Calculated properties

C–H activation step 1,3-CHD(ad) → c-CH$_{2}$CHCHCHCHCH(ad) + H(ad) on ruthenium (10$\bar{1}$5), chd: 1,3-cyclohexadiene
functional: optB88-vdW//rev-vdW-DF2
remark: not checked against measurements
reaction energy (each species adsorbed separately): -0.36 eV

H-transfer step from adsorbed Mo(CH$_{2}$CHCHCH$_{2}$)$_{3}$ to the Mo(110) surface, Mo(CH$_{2}$CHCHCH$_{2}$)$_{3}$* → Mo(CH$_{2}$CHCHCH$_{2}$)$_{2}$(CH$_{2}$CHCCH$_{2}$)* + H*
functional: RPBE//rev-vdW-DF2
remark: this method puts whole depositions too far uphill
reaction energy (each species adsorbed separately): -0.51 eV